DFT results

Task: estimate the r2SCAN meta-GGA result for substitutional Au on the Ge site in alpha-quartz germanium(IV) oxide (P3₁21, trigonal) (remark: the spin is unsure).
Answer: local moment on the Au atom (charge +3, in its PAW sphere) -0.02 μB and local moment on the Au atom (charge 0, in its PAW sphere) 0.26 μB

Q: What does rev-vdW-DF2//r2SCAN+rVV10 give for the reaction O-H* + Ta(OMe)5 → O-Ta(OMe)4* + MeOH (first ligand exchange) on (101)-oriented alpha-cristobalite SiO₂ with a silanol number of 4.9 OH/nm2 (all single silanols) (cell area 1.63 nm²) (remark: r2SCAN+rVV10 missed its lab check on barriers)?
A: The activation barrier (from the adsorbed state) is 0.00 eV, the transition-state energy (relative to the separated reactants) is -1.32 eV, the reverse barrier (from the adsorbed products) is 0.43 eV and the overall barrier (largest rise from any state to a later one, desorption included) is 0.96 eV.

Q: What does GGA-PBEsol give for the band of the Ge-H stretch of GeH bonded to Ge and two Si (one mode per cell) at the reacting site after the step Ge2H6(g) → Ge2H5* + H* (at the two atoms of one dimer (bare Ge and bare Ge)) on adsorbate-free Si(001)-(2x1) (2.4 nm² surface cell) (remark: the product may have lower forms)?
A: The mean length of the stretching bonds is 1.549 Å.

Q: What does GGA-PBEsol give for As on O's site in α-Al2O3 (R-3c) (neutral, 1 unpaired electron)?
A: The distance from As to Al (the 2 nearest Al) is 2.15 Å, the stretching force constant between As and Al (the 2 nearest Al) is 19.4 eV/Å², the distance from As to Al (the 3rd to 4th nearest Al) is 2.28 Å and the stretching force constant between As and Al (the 3rd to 4th nearest Al) is 10.5 eV/Å².

Task: estimate the r2SCAN-D4/SMD//B3LYP-D4 result for the aqueous reaction of water with the CdTe model cluster Cd(OH)(H₂O)₂-TeH that breaks the Cd–Te bond (hydrolyzed in pure water, 3 more waters included explicitly) (remark: this method missed its lab check; the metal has fewer neighbors than in many solids, so may react far more easily than its film; the metal may hold too few waters; ωB97M-V's barriers on metals are below measured ones).
Answer: Gibbs energy barrier at 25 °C (largest rise from the reactants or any minimum reached first) 62.2 kJ/mol and log10 of the Eyring rate per bond in s⁻¹ (25 °C, in pure water) 1.9

Task: estimate the rev-vdW-DF2 result for the reaction Hf(NH2)Cp2Cl* → Hf(NH2)Cp2* + Cl* on Hf/N-terminated HfN(100) (remark: this method missed its lab check).
Answer: activation barrier from the adsorbed reactant 0.27 eV

Task: estimate the r2SCAN+rVV10 result for Pca2₁ ZrO₂ with 6.25% In on cation sites, compensated by vacancies on 1.56% of O sites ((001) epitaxial film, biaxial strain of +2%, alloy modelled by one Zr₃₀In₂O₆₃ SQS, spatially uniform switching by oxygen transit through the metal planes, via Pbcm) (remark: this method missed its lab check; real films switch at far lower fields).
Answer: intrinsic coercive field from the path's steepest slope (forward) 15.9 MV/cm and intrinsic coercive field from the path's steepest slope (backward) 13.8 MV/cm

Q: What does DD-r2SCAN give for substitutional Be on the Ga site complexed with substitutional S on the N site in gallium mononitride (lowest-energy configuration for each charge state) (remark: not checked against measurements)?
A: The lowest principal value of the elastic dipole (positive if it expands the crystal) (charge 0) is 4.6 eV, the middle principal value of the elastic dipole (positive if it expands the crystal) (charge 0) is 5.1 eV and the highest principal value of the elastic dipole (positive if it expands the crystal) (charge 0) is 8.2 eV.